First-principles data

alpha-Al2O3, defect pair of an O interstitial and C substituting for Al, +2 charge state, S = 1/2, symmetry close to C1
functional: HSE06 hybrid DFT
spin population summed over all Al atoms: -0.01 electrons
spin population summed over all C atoms: 0.00 electrons
spin population summed over all O atoms: 1.01 electrons